Calculated properties

| crystal | space group | case | method | result |
|---|---|---|---|---|
| Hf1 Lu2 Mg1 N4 | No. 139 | - | r2SCAN meta-GGA | theoretical density 10.26 g/cm3; energy relative to the most stable decomposition products 35 meV per atom; atomisation energy per atom 6.33 eV atom⁻¹ |
| As1 Hf13 Lu3 Te31 | No. 156 | - | r2SCAN meta-GGA | net spin moment 0.00 μ_B/atom |
| Cs1 La3 Sn1 Te3 | No. 11 | (001) face | r2SCAN+rVV10 | surface energy per unit area 0.43 J m-2 |
| Fe1 Mg3 O4 | No. 139 | - | r2SCAN+U | largest site-resolved magnetic moment 3.43 μB; saturation magnetisation μ_0M_s 0.00 T; energy gain of the FM state over the most stable alternative spin configuration -55 meV per magnetic atom |
| Au1 N4 Pd1 Re2 | No. 187 | - | r2SCAN meta-GGA | theoretical density 13.29 g/cm3; atomisation energy per atom 5.32 eV atom⁻¹; density of states at the Fermi level 0.11 per eV per atom |
| In2GaN3 | Cc | - | r2SCAN meta-GGA | electronic contribution to the dielectric constant from r2SCAN 8.05 |
| Hg3O2F2 | P42/mbc | - | HSE06 hybrid DFT | computed Eg 2.71 eV |
| F16 Ge2 Hf1 Mo1 O2 Te3 | No. 5 | - | DD-r2SCANH with spin-orbit coupling | DD-r²SCANH Eg(min. direct) − Eg(fundamental) 0.01 eV |
| Mo13 Ni1 S26 | No. 146 | - | HSE06+D3 | theoretical density 5.36 g/cm3; energy relative to the most stable decomposition products 15 meV per atom |
| Ge1 Te3 Y1 | No. 148 | - | r2SCAN meta-GGA | elastic shear modulus 11 GPa; Young modulus 27 GPa |
| Cs3ErAs2 | Pccm | (010) surface | r2SCAN meta-GGA | surface energy per unit area 0.15 J m-2 |
| Bi1 Ce8 O24 Th3 | No. 164 | (02-21) face, on: anion | r2SCAN meta-GGA | H adsorption energy at an anion site -2.70 eV |
| BeSnAsP | Cc | (31-1) surface | r2SCAN meta-GGA | surface energy per unit area 0.93 J m-2 |
| yttrium hafnate pyrochlore | - | - | r2SCAN meta-GGA | self-trapping energy of the hole polaron 0.60 eV; depth of the hole polaron level 1.89 eV |
| Ge3 La3 Nd2 | No. 193 | (0001) face | r2SCAN meta-GGA | surface energy per unit area 0.85 J m-2 |
| Be1 Ge1 Li2 S4 | No. 82 | - | r2SCAN meta-GGA | average volume per atom 18.4 Å³ per atom |